rev-vdW-DF2 predicts that adsorbed SiCl4 on tetragonal MoSi2(112) (Si termination, 5.6 I/nm² preadsorbed) (surface cell area 1.24 nm²) (remark: the surface itself rearranges) has a maximum Cl–Si bond distance in the adsorbate of 2.04 angstrom.
rev-vdW-DF2 predicts that SiHCl3 adsorbed on silicon-terminated CoSi2(111) with a precoverage of 4.0 cyclopentadienyl per nm² (surface cell area 1.49 nm²) (remark: the layer has a lower arrangement that the search missed) has a maximum Cl–Si bond distance in the adsorbate of 2.06 angstrom and a Si-H bond length of the adsorbed species of 1.47 angstrom.